Within DFT-r2SCAN, Pt3Ga2GeSi3(101) surface (Pmmn) is found to have a work function of 4.80 eV. Within DFT-r2SCAN, ScFeCo(031) surface (Imma) is found to have a work function of 3.47 eV. The (110) surface of MgCoGa2 (Pnma) (no spin) was studied in DFT-r2SCAN, where its work function equals 4.18 eV. PdPtCdPb(131) surface (Cmcm) was studied in DFT-r2SCAN, where its work function equals 4.42 eV. AcCuSb2(103) surface (I4/mmm) was studied in DFT-PBEsol, where its work function equals 3.49 eV. Within DFT-r2SCAN, monoclinic silver(I,III) oxide(111) surface is found to have a work function of 5.89 eV. Within DFT-r2SCAN, the (0001) surface of Zr2VRe3 (R-3m) is found to have a work function of 2.77 eV. Within DFT-r2SCAN, the (01-15) surface of Zr2Be2C3 (R-3m) is found to have a work function of 3.83 eV. Within DFT-r2SCAN, NaMoO3(151) surface (Cmcm) is found to have a work function of 3.81 eV. The (211) surface of B2 MgAg (Pm-3m) was studied in DFT-r2SCAN, where its work function equals 3.69 eV. Within DFT-r2SCAN, the (013) surface of NbCoSi (Pnma) (no spin) is found to have a work function of 4.37 eV. Within DFT-r2SCAN, Ni8N(001) surface (Pmma) is found to have a work function of 4.97 eV. Within DFT-r2SCAN, SrCu2Si2(112) surface (I4/mmm) is found to have a work function of 3.86 eV. Within DFT-r2SCAN, the (211) surface of LiFe2Ir4Ga (I41/amd) is found to have a work function of 4.37 eV. Within DFT-r2SCAN, CoNi2Si3(111) surface (Cmmm) is found to have a work function of 4.94 eV. Rh2HfSn(213) surface (I4/mmm) was studied in DFT-r2SCAN, where its work function equals 4.43 eV.